{"formula": "Ga2GeMnSr", "sg": "P4/mmm", "xc": "r²SCAN", "unscreened plasma frequency [eV]": 3.04, "square root of the mean-square Fermi velocity [×10⁵ m/s]": 4.96, "resistivity–mean free path product (ρλ) [×10⁻¹⁶ Ω m²]": 27.2, "minimum plasma frequency [eV]": 2.74, "largest principal value of ωp [eV]": 3.57, "electrical resistivity times electron mean free path (ρ·λ) for transport along the best axis [×10⁻¹⁶ Ω m²]": 20.6}
{"formula": "Hf4MnS8", "sg": "R-3m", "xc": "r²SCAN", "mean net atomic charge of Mn from Bader analysis [e]": 1.27, "mean net atomic charge of Hf from Bader analysis [e]": 2.12, "mean net atomic charge of S from Bader analysis [e]": -1.22}